Calculated properties

r2SCAN+rVV10 gives a surface Al atom (bonded to 5 O; 2.4 Å below the adsorbate-free surface's top heavy atom) beside intact adsorbed ZnEt2 on bare amorphous Al2O3 (coverage 0.90 per nm²) (remark: one small patch, and a learned potential made the glass; at best metastable, as a reacted form is lower; a bond of the surface opens) a shortest Al-O bond distance of 1.80 angstrom and a longest Al-O bond distance of 2.12 angstrom.